First-principles data

At the r²SCAN level, interstitial silver diffusion in polar orthorhombic hafnia in Pca21 (path: the lowest for long-range travel along one line, charge 0) (remark: a rival form or path lies close; the supercell may bias an open shell's anisotropy; it may have changed its form; not checked against measurements) shows an Em at +2% biaxial (001) in-plane strain of 0.858 eV.

At the r²SCAN level, arsenic-vacancy-assisted migration of arsenic-site antimony in CuAu-I ordered InGaAs2 in P-4m2 (an ordered alloy, path: the lowest for long-range travel, charge +1) (remark: a rival form or path lies close; it may have changed its form; not checked against measurements) shows an Em at +2% biaxial (001) in-plane strain of 2.689 eV.